| Formula | Case | Theory | Remark | Result |
|---|---|---|---|---|
| bare W(110) | reaction WOCl4 → WOCl3* + Cl* at a full inhibitor layer of butanethiol (bound by BuSH → C4H9* + S* + ½ H2; 2.7 per nm²), 1.48 nm² cell | r2SCAN+rVV10 | an unconfirmed saddle; the inhibitors move aside, over an unknown barrier | Bader atomic charge of the Cl atom taking part in the reaction, at the transition state -0.58 e |
| Ru(0001) with 4.0 Cl per nm² on its terrace | etch step *RuO3 + *Cl → RuO3Cl(g) (the Ru is an adatom, and takes Cl from the terrace), 1.01 nm² cell | r2SCAN+rVV10 | a structure isn't fully relaxed | q_TS(Cl) of the reacting atom (Bader) -0.47 e |